Computed values

With r²SCAN-D4//ωB97X-D3(BJ), we obtain for the gas-phase dissociation CoCl2(SMe2) → CoCl(SMe2) + Cl (remark: not checked against measurements) a bond dissociation energy (BDE) at 0 K of 3.63 eV. Calculations on the reaction OH* + Hhfac → hfac* + H2O (Hhfac = hexafluoroacetylacetone (enol)) on a-SiO2 slab with 4.1 surface OH per nm² (1.45 nm² cell, gas at 10 Pa) with transition-state theory on HSE06-D3(BJ)//r²SCAN+rVV10 (remark: r2SCAN+rVV10 missed its lab check on sticking probabilities; one patch of a glass that a learned potential made; the slab has a lower form) yield a log10 of the site-normalised net rate (s⁻¹) at 150 °C, parallel reactions not considered of -8.7, a log10 of the site-normalised net rate (s⁻¹) at 250 °C, parallel reactions not considered of -7.8, a log10 of the site-normalised net rate (s⁻¹) at 350 °C, parallel reactions not considered of -7.1 and a log10 of the site-normalised net rate (s⁻¹) at 450 °C, parallel reactions not considered of -6.6. With r²SCAN (VASP), we obtain for Ge solute atom at an Ga lattice site, coherent TB on (111), in GaP (gallium phosphide) [F-43m, #216] (a rotation twin, charge +1) (remark: not checked against measurements; uncertain by about 0.005 eV from the potential step across the fault) a dopant segregation energy at the site closest to the fault plane, taken from the side of the polar fault with the lower dopant energy, negative values meaning segregation is favored of 0.002 eV and a minimum segregation energy over sites near the planar fault, for the side of the polar fault on which the defect has the lower energy, negative if bound to the fault of -0.005 eV. With rev-vdW-DF2, we obtain for the band of the wag of SiH2 bonded to two Si (mixed with the twist of SiH2 bonded to two Si; one mode per cell) at the reacting site after the step Si2H6(g) → Si2H5* + H* (at the two atoms of one dimer (bare Si and bare Si)) on otherwise H-covered Si(001)-2×1 (2.4 nm² cell) (remark: not checked against measurements; the product may have lower forms) an absolute IR intensity A per cell (E-field perpendicular to the surface) of 40 km/mol. With r²SCAN, we obtain for an O atom (bonded to 1 In and 2 Ga; 3.67 Å from the defect) at interstitial H (charge -1; as a hydroxyl; nearest metals Ga at 2.5 Å, In at 2.6 Å, Ga at 2.7 Å, In at 2.7 Å and In at 3.5 Å) in amorphous InGaO_x (In/Ga = 1/2) (remark: such values missed their lab check; a learned potential made the glass; metals trap two of the electrons, and in HSE06 such forms are almost never as stable as charge +1; includes a lasting rearrangement of the glass) a ¹⁷O quadrupolar coupling constant C_Q of 4.56 MHz and an electric field gradient asymmetry parameter of 0.73. Calculations on a 2-atom Al cluster on hydroxylated α-Al2O3(0001), with 15.3 bridging OH per nm² (unreacted with the surface) with r²SCAN+rVV10 (remark: this method missed its lab check) yield an energy of the heaped or upright form less the flat-lying form of -0.06 eV. Calculations on an unsupported 6-cation-layer Hf0.5Zr0.5O2 (010) slab cleaved from the monoclinic P21/c phase (Hf and Zr in alternate planes, with 4 H2O taken up on each face per 27 Å² cell) with r²SCAN on r²SCAN+rVV10 geometries (remark: not checked against measurements; some molecules are loosely bound and turn easily; sensitive to the arrangement of H) yield a magnitude of the vacuum-level step across the film of 1.18 eV. With PBE0-D3(BJ)/SMD//B3LYP-D4, we obtain for the aqueous oxidation of the Ge-H bond of GeH(GeH3)2-H (a cluster model of germanium) by H2O2 with HF (3 further explicit waters, etchant at 1 mol/L, its parts already together, one-step oxidation) (remark: this method missed its lab check) a reactant-complex free energy at 25 °C, referenced to the free reactants of 21.4 kJ mol⁻¹, a Gibbs energy of the transition state relative to the separated reactants (Ge-O forms, H-O forms, Ge-H breaks, O-O breaks and H transfer, 25 °C) of 114.7 kJ/mol and a Gibbs free energy of the product complex relative to the separated reactants at 25 °C of -345.6 kJ mol⁻¹. With DFT-LDA, we obtain for rutile-structured TiO2 with 1 lead substituted for titanium and 1 missing oxygen atom per 8 formula units (lowest arrangement found, stress-free, space group Cm, the ideal rutile cell's axes a ≤ b, single domain at 0 K and fixed strain) (remark: the same calculation in r2SCAN+rVV10 missed its lab check; the rutile cell is partly reconstructed; the cell is polar, so this may be a frozen ferroelectric's response; undoped rutile TiO2 comes out much too soft) a mean static dielectric constant ε_0 of 54.7, a static dielectric tensor component ε_aa of 51.6, a static permittivity in the b direction of 51.6 and a static relative permittivity along the c axis of 60.8. Calculations on gaseous ZrI4 (name: zirconium tetraiodide) with B2GP-PLYP-D3(BJ)//ωB97X-D3(BJ) yield a first vertical ionization energy of 9.31 eV. With HSE, we obtain for a Si dangling bond (backed by two Si and one Ge, a model of the Pb1 centre) near the interface of SiO2 on biaxially strained Si0.5Ge0.5(001) (in-plane lattice constant of Si) (1.0 Å into the Si0.5Ge0.5 from interface 1, total charge +1, reaction: Si-H → bare Si + H in a nearby bond) (remark: one path at one site in one model; this method missed its lab check) an energy of the transition state relative to the neutral passivated site alone and a hole at the valence edge of Si0.5Ge0.5 of 2.74 eV and an energy of the final state relative to the neutral passivated site alone and a hole at the valence edge of Si0.5Ge0.5 of 2.13 eV. Calculations on interstitial Zn (Zn_i) in tungstenite (tungsten disulfide) [P63/mmc, #194] with HSE (remark: a further charge may be stable; a lower state may be missing; this method missed its lab check) yield a highest stable charge q of 2 e and a lowest stable charge state q of 0.00 e. Calculations on the gas-phase reaction Rh(MeCp)(C2H4)2 + H2 → RhH(C2H4)2 + MeCpH with CCSD(T)//PBE0-D3(BJ) (remark: not checked against measurements) yield an enthalpy change of the reaction at 298 K of 186.1 kJ mol⁻¹. Calculations on an isolated system of one neutral tellurium atom and one neutral cesium atom (lowest electronic state found, the interaction energy over the bare nuclei's repulsion) with scalar-relativistic r²SCAN (remark: not checked against measurements) yield a screening function Φ(R = 1.4 Å) of 0.00268, a screening function Φ(R = 1.5 Å) of 0.00204, a screening function Φ(R = 1.6 Å) of 0.00153, a screening function Φ(R = 1.8 Å) of 0.000853, a screening function Φ(R = 2 Å) of 0.000439 and a screening function Φ(R = 2.2 Å) of 0.000185. With r²SCAN, we obtain for the 96 O atoms in amorphous oxide with a metal composition of In:Ga:Zn = 5:1:3 (defect-free, quenched sample 4) (remark: not checked against measurements; a learned potential made the glass) a SD over atoms of the O 1s chemical shift (initial state) of 0.34 eV, a lowest initial-state O 1s core-level shift (CLS) with respect to the mean binding energy of -0.76 eV and a maximum initial-state O 1s binding-energy shift relative to the mean over these atoms of 0.92 eV. Calculations on an isolated system of one neutral germanium atom and one neutral tin atom (lowest electronic state found, relative to the separate atoms) with scalar-relativistic ωB97M-V (remark: not checked against measurements) yield a pair potential V(r) at r = 0.3 Å of 9711.8 eV, a pair potential V(r) at r = 0.35 Å of 6535.7 eV, a pair potential V(r) at r = 0.4 Å of 4613.9 eV, a pair potential V(r) at r = 0.45 Å of 3271.3 eV, a pair potential V(r) at r = 0.5 Å of 2332.4 eV and a pair potential V(r) at r = 0.6 Å of 1283.8 eV. With ωB97M-V//ωB97X-D3(BJ), we obtain for the gas-phase reaction Si(CH3)3(NHSi(CH3)3) + SiF(OH)(OSiH3)2 → Si(CH3)3(OSiF(OSiH3)2) + Si(CH3)3(NH2) (second reactant: a molecular model of a silanol beside a fluoride; surface modeled: silica) (remark: not checked against measurements) a ΔH of reaction at 298 K of -59.7 kJ mol⁻¹, a ΔG_r at 1 bar and 100 °C of -56.2 kJ mol⁻¹, a ΔG_r at 1 bar and 200 °C of -55.2 kJ mol⁻¹, a ΔG_r at 1 bar and 300 °C of -54.2 kJ mol⁻¹ and a ΔG_r at 1 bar and 400 °C of -53.2 kJ mol⁻¹. With LAK with a full core hole on r²SCAN geometries, we obtain for an O atom (neighbours Ga at 1.97 Å (which has 4 O), Zn at 2.03 Å (5 O), In at 2.09 Å (5 O), In at 2.33 Å (4 O); 2.39 Å from the defect) at an O vacancy (charge 0; the missing O was bonded to 1 In, 2 Ga and 1 Zn; nearest metals In at 1.6 Å, Zn at 2.0 Å, Ga at 2.3 Å, Ga at 2.5 Å and Ga at 2.8 Å) in am-InGaZnO4 (1 eV broadening, energy scale calibrated to ZnO's measured peak) (remark: not checked against measurements; a learned potential made the glass) an O K-edge σ_abs at peak 1 of 3 of 1.10 Mb, a σ_abs at O K-edge peak 2 of 3 of 0.52 Mb and a peak absorption cross section σ_peak at the oxygen K edge (3rd peak out of 3) of 0.62 Mb. With r²SCAN+rVV10, we obtain for Pca2₁ HfO2 with 3.12% Mg on cation sites, compensated by vacancies on 1.56% of O sites ((001) film at +3% biaxial strain, one quasi-random Hf31MgO63 cell, single domain, axis 1 the long one and 3 along the polarization as counted from fluorite) (remark: not checked against measurements) an elastic stiffness coefficient c11 (Voigt notation) of 155 GPa, an elastic stiffness coefficient c22 (Voigt notation) of 348 GPa, an elastic stiffness coefficient c33 (Voigt notation) of 344 GPa, an elastic stiffness coefficient c23 (Voigt notation) of 96 GPa, an elastic stiffness coefficient c13 (Voigt notation) of 38 GPa and an elastic stiffness coefficient c12 (Voigt notation) of 25 GPa. Calculations on h-BN-like Al0.67Sc0.33N with 12.5% Ti and 4.17% compensating vacancies on the cation sublattice, constrained to be planar (stress-free, one quasi-random Al24Sc16Ti6N48 cell) with r²SCAN+rVV10 yield an average Bader charge of Al of 2.51 e, an average Bader charge of Sc of 1.88 e, an average Bader charge of Ti of 2.04 e and an average Bader charge of N of -2.14 e. Calculations on Pca2₁ HfO2 with 18.8% Sb on cation sites, compensated by vacancies on 4.69% of O sites (stress-free, one quasi-random Hf26Sb6O61 cell) with HSE (remark: not checked against measurements) yield a calculated VBM–CBM gap (counting any defect levels) of 3.60 eV. Calculations on the etch step (*N)3Si(NH2) + HF(g) + HF(g) → (*N)2SiF(NH2) + *NH + HF(g) (HF breaking the Si-N back bond, with a second HF as the proton's relay) on β-Si3N4(10-10) surface with 4.5 NH2 groups and 4.5 NH groups per nm² (1.32 nm² cell) with HSE06-D3(BJ)//r²SCAN+rVV10 (remark: the saddle covers only a later part of the step) yield a calculated thin-slab energy gap at the reaction saddle point, taking surface states into account of 4.78 eV. With rev-vdW-DF2, we obtain for ScCp adsorbed on Sc/Si-terminated ScSi(010) (axes c < a < b) (remark: the program warned about an electronic state) a shortest Sc–Si bond length between adsorbate and surface of 2.60 Å, a shortest adsorbate-surface Sc-Sc bond length of 3.30 Å, a shortest C–Sc bond length between adsorbate and surface of 2.71 Å, a shortest H–Sc bond length between adsorbate and surface of 2.27 Å, a longest scandium-carbon bond length in the adsorbate of 2.48 Å and a longest carbon-carbon bond length in the adsorbate of 1.45 Å. Calculations on Li2AuSb [F-43m, #216] (r2SCAN structure) with PBEsol + Boltzmann transport with a constant mean free path (remark: not checked against measurements; the lattice has imaginary phonons at 295 K in one or more functionals) yield a transverse Lorentz-force magnetoresistance Δρ/ρ (mean over three axes, B × MFP = 100 T nm) of 4.3 %, a transverse Lorentz-force magnetoresistance Δρ/ρ (mean over three axes, B × MFP = 1000 T nm) of 160 %, a longitudinal orbital MR (three-axis average, field × mean free path = 100 T nm) of 4.4 % and a longitudinal orbital MR (three-axis average, field × mean free path = 1000 T nm) of 110 %.